First-principles data

| compound | space group | method | average nearest-neighbor distance at the 12-coordinate Ta site [Å] |
|---|---|---|---|
| TaAu6Ag | C2/m | r2SCAN | 2.882 |
| monoclinic Ta3RhCo4Ir4 | P2/m | r2SCAN | 2.673 |
| monoclinic TaAu3Ni | C2/c | r2SCAN | 2.821 |